## one hydrogen atom at an oxygen vacancy site in a-InGaZnO$_4$ (cooling rate of 270 K/ps), +1 charge state, H–Ga and H–In bond lengths 1.71 and 1.97 Å, shortest H···O distance 2.42 Å
r2SCAN meta-GGA results
remark: a learned potential made the glass; this method's wavenumbers just missed their lab check
maximum harmonic vibrational wavenumber of H: 1595 1/cm
Bader charge on H: -0.50 e

## an O vacancy holding one H in amorphous In-Ga-Zn oxide (In:Ga:Zn = 10:1:1), charge +1, with H bonded to Ga at 1.64 Å, In at 2.30 Å, and 2.83 Å from the nearest O
r2SCAN meta-GGA results
remark: a learned potential made the glass; this method's wavenumbers just missed their lab check
maximum harmonic vibrational wavenumber of H: 1560 1/cm
Bader charge on H: -0.48 e

## an O vacancy holding one H in amorphous Ga-Zn oxide (Ga:Zn = 2:1), charge -1, with H bonded to Ga at 1.61 Å, Zn at 1.69 Å, and 2.41 Å from the nearest O
r2SCAN meta-GGA results
remark: a learned potential made the glass; this method's wavenumbers just missed their lab check
maximum harmonic vibrational wavenumber of H: 1938 1/cm
Bader charge on H: -0.45 e

## an O vacancy holding one H in amorphous In-Zn oxide (In:Zn = 2:1), charge +1, with H bonded to In at 1.80 Å, In at 1.87 Å, and 2.81 Å from the nearest O
r2SCAN meta-GGA results
remark: a learned potential made the glass; this method's wavenumbers just missed their lab check
maximum harmonic vibrational wavenumber of H: 1813 1/cm
Bader charge on H: -0.44 e